Computed values

[hybrid DFT (HSE06)] LiH2PO3S in Cm, #8: density = 2.015 g/cm³, mean nearest-neighbor separation = 1.385 Å, lattice parameter c = 5.574 Å, lattice angle β of the conventional cell = 116.3 degrees, mean distance between the lithium site and the 5 closest atoms = 2.353 Å
[DFT (r2SCAN)] Ba2NiGe in R3m, #160: density = 4.636 g/cm³, mean nearest-neighbor separation = 2.890 Å, a = 4.330 Å, lattice parameter c = 26.86 Å, mean distance between the nickel site and the 3 closest atoms = 2.500 Å
[DFT (r2SCAN)] CdGa4Bi4Se in R3m, #160: density = 6.895 g/cm³, mean nearest-neighbor separation = 2.684 Å, a = 4.470 Å, lattice parameter c = 54.55 Å, mean distance between the bismuth site and the 4 closest atoms = 2.750 Å
[DFT (r2SCAN)] In4AsBi3 in Pmm2, #25: density = 6.734 g/cm³, mean nearest-neighbor separation = 2.793 Å, a = 4.656 Å, b lattice parameter = 9.334 Å, lattice parameter c = 6.588 Å, average distance from In to its 4 nearest neighbors = 2.857 Å
[hybrid DFT (HSE06)] KCaI2Br in Cmcm, #63: density = 3.557 g/cm³, mean nearest-neighbor separation = 3.104 Å, a = 4.591 Å, b lattice parameter = 15.32 Å, lattice parameter c = 10.96 Å, average distance from Br to its 2 nearest neighbors = 2.925 Å
[DFT (r2SCAN)] Au4Ge4BiSb3 in P3m1, #156: density = 10.25 g/cm³, mean nearest-neighbor separation = 2.691 Å, a = 7.883 Å, lattice parameter c = 4.975 Å, average distance from Bi to its 6 nearest neighbors = 2.964 Å, average distance from Sb to its 6 nearest neighbors = 2.901 Å
[DFT-PBEsol] Ta2NbSn2 in P4/mbm, #127: density = 11.89 g/cm³, mean nearest-neighbor separation = 2.769 Å, a = 7.297 Å, lattice parameter c = 3.631 Å, mean distance between the tin site and the 9 closest atoms = 2.827 Å
[DFT (r2SCAN)] CsClF6 in R-3m, #166, +1% uniaxial strain along [11-20]: density = 3.261 g/cm³, mean nearest-neighbor separation = 1.976 Å, shortest Cl–X distance (X in the first shell) = 1.795 Å, longest center-to-vertex distance in the Cl coordination polyhedron = 1.797 Å
[DFT (r2SCAN)] Sr2Ni2Ru2SiGe3 in C2, #5: density = 6.719 g/cm³, mean nearest-neighbor separation = 2.525 Å, a = 5.745 Å, b lattice parameter = 11.08 Å, lattice parameter c = 5.750 Å, lattice angle β of the conventional cell = 90.15 degrees
[DFT (r2SCAN)] Ta8Si3C in P-3m1: density = 12.82 g/cm³, mean nearest-neighbor separation = 2.372 Å, a = 6.688 Å, lattice parameter c = 5.163 Å, average distance from C to its 6 nearest neighbors = 2.295 Å, average distance from Si to its 6 nearest neighbors = 2.478 Å
[DFT-PBEsol] Li2O in Fm-3m, -4.5% biaxial strain in the (110) plane: density = 2.208 g/cm³, mean nearest-neighbor separation = 1.902 Å, shortest O–X distance (X in the first shell) = 1.902 Å, longest center-to-vertex distance in the O coordination polyhedron = 1.980 Å, lattice strain Δd/d_0 of the (110) planes = 2.212 %; vs lab value: unstrained Li2O (CaF2 type, Fm-3m): density = 2.013 g/cm³
[DFT-PBEsol] TaNb2Mn3Co3Ga3 in Imm2, #44: density = 10.03 g/cm³, mean nearest-neighbor separation = 2.539 Å, a = 4.152 Å, b lattice parameter = 12.46 Å, lattice parameter c = 5.872 Å, average distance from Ta to its 8 nearest neighbors = 2.541 Å